Simulation summary

Calculations on a single Ru adatom at a close-packed step of V(110) with transition-state theory on PBEsol (remark: the same calculation in r2SCAN+rVV10 missed its lab check on barriers) yield a hopping rate per path for step descent at 25 °C of 1.2e-14 s⁻¹, a hopping rate per path for step descent at 100 °C of 2.2e-09 s⁻¹, a hopping rate per path for step descent at 250 °C of 0.0022 s⁻¹ and a hopping rate per path for step descent at 400 °C of 4.5 s⁻¹.

Calculations on an isolated Ni adatom at the A-type step (square microfacet) of Au(111) with transition-state theory on PBEsol with r2SCAN+rVV10's prefactor (remark: the same calculation in r2SCAN+rVV10 missed its lab check on barriers) yield a hopping rate per path for step descent at 25 °C of 110 s⁻¹, a hopping rate per path for step descent at 100 °C of 14000 s⁻¹, a hopping rate per path for step descent at 250 °C of 3.6e+06 s⁻¹ and a hopping rate per path for step descent at 400 °C of 7.6e+07 s⁻¹.

With transition-state theory on RPBE with PBEsol's prefactor, we obtain for a single Ti adatom at a B step (with a triangular microfacet) of Pd(111) (remark: the same calculation in r2SCAN+rVV10 missed its lab check on barriers; the adatom is metastable, as it's lower once it enters or rearranges the surface; the slab's magnetism may be an artefact) a hopping rate per path for step descent at 25 °C of 1.6e-06 s⁻¹, a hopping rate per path for step descent at 100 °C of 0.0077 s⁻¹, a hopping rate per path for step descent at 250 °C of 120 s⁻¹ and a hopping rate per path for step descent at 400 °C of 26000 s⁻¹.